rhombohedral cesium oxide in R-3m, (11-20) slab, 6.4 Å thick film | DFT (PBE) | surface energy: 0.16 J/m²
monoclinic In2Ga2PAs3 in Cm, (010) slab, 6.2 Å thick film | DFT (PBEsol) | mean nearest-neighbor separation: 2.457 Å | film thickness t from the outermost nuclear positions: 4.827 Å | minimum nearest-neighbour distance: 2.342 Å
zinc-blende aluminum phosphide in F-43m, neutral Al monovacancy (V_Al), calculated in a cell of 32 atoms | DFT (LDA) | average outward relaxation of the first-neighbor shell around the defect: -0.113 Å | largest displacement magnitude among host-lattice atoms: 0.113 Å
211 MAX phase Zr2AlC | DFT (PBEsol) | formation enthalpy: -0.72 eV/atom
hexagonal cesium graphite in P6/mmm | DFT (PBEsol) | unit cell dimension a: 4.954 Å | c-axis length: 5.892 Å | density ρ: 3.036 g/cc | mean nearest-neighbor separation: 1.635 Å | minimum nearest-neighbour distance: 1.429 Å
orthorhombic CoNi3Si8 in Pmmm, neutral B interstitial (B_i), relative to the pure elements, supercell of 24 atoms | DFT (PBE) (remark: doubtful: it includes the strain energy of another functional's geometry) | defect formation energy: 4.03 eV
monoclinic Y6InAlN8 in C2/m, neutral Li interstitial (Li_i), relative to the pure elements, supercell of 32 atoms | WC (remark: doubtful: it includes the strain energy of another functional's geometry) | defect formation energy: 2.79 eV
tetragonal AuPt in P4/mmm, (110) slab, 5.9 Å thick film | DFT (PBEsol) | electron work function: 5.66 eV